First-principles data

DD-PBE0 on HSE06 geometries run on alpha-Al2O3 in R-3c, vacancy of Al, charge 0, spin 3/2, about C3 symmetry, nucleus: Al with 6 O at 1.85 to 1.97 Å, 4.0 Å from the atom with the most spin, mean of 3 alike (remark: the ground state is unsure) finished: e²qQ/h of ²⁷Al = 2.69 MHz, Voronoi spin population of the atom = 0.005 electrons
DD-PBE0 on HSE06 geometries run on wurtzite AlN in P63mc, #186, H_{i}-H_{i} complex, charge -1, spin 1/2, about C3v symmetry, nucleus: Al with 4 N at 1.87 to 1.90 Å and 1 H at 2.00 Å, 2.0 Å from the atom with the most spin, mean of 3 alike (remark: this charge is never the stable one) finished: e²qQ/h of ²⁷Al = -1.11 MHz, Voronoi spin population of the atom = 0.002 electrons